Computed values

At the PBEsol level, Ca<sub>2</sub>HgO<sub>2</sub>Br<sub>2</sub> (space group #12) shows a cell volume per atom of 20.7 A^3/atom.
At the r2SCAN level, ordered Si<sub>0.5</sub>Sn<sub>0.5</sub> (space group #186) shows a cell volume per atom of 27.2 A^3/atom.
At the HSE06 level, Y2Fe2In (space group Cmmm) (-1.6% biaxial strain in the (010) plane) shows a cell volume per atom of 20.3 A^3/atom.
According to r2SCAN, Ag<sub>3</sub>BiSe<sub>4</sub> (space group #7) has a cell volume per atom of 28.1 A^3/atom.